Calculated properties

HSE06 ΔSCF on r²SCAN+rVV10 geometries predicts that a surface Al atom (bonded to F and 3 N; 1.7 Å below the adsorbate-free surface's top heavy atom; one of 2 alike) beside reacted HBr (split into Br (on Al) and H (on F)) on (0001) surface of AlN with three fluorine atoms for every four outermost aluminum atoms (1.00 nm⁻² coverage) (remark: its lab check passed, but had no case like this; the slab has an unscreened polarization field; the slab's own field lowers the top's lines by roughly 0.55 eV against the substrate's; other products may be lower) has an Al 2p3/2 BE shift from the substrate signal of -0.27 eV.
r²SCAN+rVV10 gives the •Ga≡N3 defect near the HfO2/GaN(0001) interface (0.7 Å into the GaN from interface 1, the Ga face, (0001), of GaN against HfO2, total charge 0, reaction: Ga• + HF → Ga-F + H) (remark: one path at one site in one model; the released atom ends up bonded, not free; not checked against measurements) a forward reaction barrier of 0.75 eV.